Simulation summary

| crystal | space group | case | method | magnetization M [μB/atom] |
|---|---|---|---|---|
| Na3CrH6 | C2/m | biaxial ε_∥ = -1%, (001) plane | HSE06 | 0.30 |